1. a-InGaZnO₄ at a low density of 4.75 g/cm³, In atom (bonded to 5 O at 1.97 to 2.47 Å), defect-free, quenched sample 1: LAK on r2SCAN geometries (remark: such values missed their lab check, which had only other elements; a learned potential made the glass) ¹¹⁵In nuclear quadrupole coupling constant (C_Q) -376 MHz